Within transition-state theory on RPBE//r²SCAN+rVV10, the etch step (*O)SiF3 + CHF3(g) → *OCHF2 + SiF4(g) (CHF3 breaking the last Si-O back bond; once the site has reacted with 2 HF) on SiO2(101) surface in the α-cristobalite phase with a silanol number of 4.9 OH/nm² (single silanols) (1.63 nm² cell) (remark: r2SCAN+rVV10 missed its lab check on barriers) is found to have a log10(r/s⁻¹) for barrier crossing per vacant site from the gas at 1 Torr and 25 °C of -58.5, a log10(r/s⁻¹) for barrier crossing per vacant site from the gas at 1 Torr and 250 °C of -33.5 and a log10(r/s⁻¹) for barrier crossing per vacant site from the gas at 1 Torr and 600 °C of -20.0.
Within transition-state theory on HSE06-D3(BJ)//r²SCAN+rVV10, the etch step (*O)(*Si)(*SiH)SiH + HCl(g) → (*O)(*Si)SiHCl + *SiH2 (HCl breaking the Si-Si dimer bond; O inserted in one of its back bonds) on dimer-reconstructed Si(100)-(2×1) surface with each dimer atom capped by one H (1.18 nm² cell) (remark: r2SCAN+rVV10 missed its lab check on barriers) is found to have a log10(rate/s⁻¹) per free site, from the gas at 1 Torr and 25 °C of -18.6, a log10(rate/s⁻¹) per free site, from the gas at 1 Torr and 250 °C of -9.2, a log10(rate/s⁻¹) per free site, from the gas at 1 Torr and 600 °C of -4.1, a common logarithm of the elementary-step rate constant in s⁻¹ at 25 °C, referenced to the adsorbed state of -14.2, a common logarithm of the elementary-step rate constant in s⁻¹ at 250 °C, referenced to the adsorbed state of -2.7 and a common logarithm of the elementary-step rate constant in s⁻¹ at 600 °C, referenced to the adsorbed state of 3.4.
Within transition-state theory on ωB97M-V//r²SCAN+rVV10, the reaction H2(g) + Cl* → H* + HCl(g) (exchange with a surface group; the two bonds swap partners) at a surface Si atom on Cl-passivated Si0.5Ge0.5(001)-(2×1) strained to the Si lattice constant (−2.0%) (2.36 nm² cell) (remark: not checked against measurements; one random arrangement of the alloy) is found to have a log10(rate/s⁻¹) per free site from the gas at 1 Torr, 400 °C of -11.2, a log10(rate/s⁻¹) per free site from the gas at 1 Torr, 600 °C of -7.6, a log10(rate/s⁻¹) per free site from the gas at 1 Torr, 800 °C of -5.4 and a log10(rate/s⁻¹) per free site from the gas at 1 Torr, 1000 °C of -3.8.